Calculated properties

When BaSrCa₂O₂Te₂ [P3m1, No. 156] is calculated with DFT (LDA), the hole conductivity effective mass (directional harmonic mean) is 0.753 m_e. We ran DFT (LDA) on Mg₃HgZn₂Te₆ [P3m1, No. 156] and found that its hole conductivity effective mass (directional harmonic mean) is 0.221 m_e. When Lu₂Sc₂InN₅ [R3m, No. 160] is calculated with r2SCAN+D3(BJ), the hole conductivity effective mass (directional harmonic mean) is 0.428 m_e. We ran DFT-r2SCAN on Sr₂Ca₄P₃At₃ [C2/m, No. 12] and found that its hole conductivity effective mass (directional harmonic mean) is 0.671 m_e, its ω_max(Γ) of the simulation cell is 263.2 1/cm and its ΔE_mix vs. R-3m Sr₂PAt and R-3m Ca₂PAt is 6.676 meV/atom. We ran rVV10 on Hg₂SbI₂ [P-1, No. 2] and found that its hole conductivity effective mass (directional harmonic mean) is 0.500 m_e, its Hill shear modulus is 6.97 GPa, its E_VRH is 18.53 GPa and its Voigt-Reuss-Hill Poisson ratio ν_VRH is 0.330. When SnPtS₂Se₂ [Imm2, No. 44] is calculated with DFT-r2SCAN, the hole conductivity effective mass (directional harmonic mean) is 0.601 m_e. When Ba4PBiO [I4mm] is calculated with rSCAN, the hole conductivity effective mass (directional harmonic mean) is 0.305 m_e. We ran DFT-r2SCAN on Ba₂Sc₂Ag₂S₄TeSe [Amm2, No. 38] (remark: doubtful) and found that its hole conductivity effective mass (directional harmonic mean) is 0.612 m_e. When Zn₄SSe₂Te [P-4m2, No. 115] is calculated with DFT-r2SCAN, the hole conductivity effective mass (directional harmonic mean) is 0.306 m_e. We ran MGGAC on ScAsS2 [P1] and found that its hole conductivity effective mass (directional harmonic mean) is 0.955 m_e. When ordered AlAs₀.₅Sb₀.₅ [Pmm2, No. 25] is calculated with LAK, the hole conductivity effective mass (directional harmonic mean) is 0.296 m_e. When CsPbInCl₆ [P312, No. 149] is calculated with AM05 (remark: doubtful), the hole conductivity effective mass (directional harmonic mean) is 7.788 m_e. We ran mTASK on Rb2Au2Se3S [Amm2] (remark: doubtful) and found that its hole conductivity effective mass (directional harmonic mean) is 3.667 m_e. We ran r2SCAN+D3(BJ)-ATM on Ag₂GaBSSe₃ [P1, No. 1] and found that its hole conductivity effective mass (directional harmonic mean) is 0.758 m_e. When MgZn₅O₆ [P31m, No. 157] is calculated with r2SCAN+D4, the hole conductivity effective mass (directional harmonic mean) is 0.729 m_e. We ran r2SCAN+D3(BJ) on AgZn₂AlS₄ [I-42m, No. 121] and found that its hole conductivity effective mass (directional harmonic mean) is 0.700 m_e and its ω_max(Γ) of the simulation cell is 456.5 1/cm.